First-principles data

We ran DFT (r2SCAN) on trigonal RbHf2Cl6 in P-31m and found that its volume is 29.0 Å3/atom.
When tetragonal V4Co4Zn3Cu in I4mm is calculated with DFT (r2SCAN), the volume is 12.0 Å3/atom.
When orthorhombic Ti3Sn (-3% biaxial strain in the (001) plane) is calculated with OFR2, the volume is 16.8 Å3/atom.
We ran SevenNet-l3i5+D3(BJ) (machine-learned potential) on triclinic HfZrPdS6 in P1 (-2% biaxial strain in the (010) plane) and found that its volume is 20.0 Å3/atom.